{"compound": "InAl₃P₂As₂", "space_group": "P4̄m2, #115", "system": "uniaxial [110] strain of -1%", "method": "HSE06 hybrid DFT", "computed energy gap [eV]": 1.96}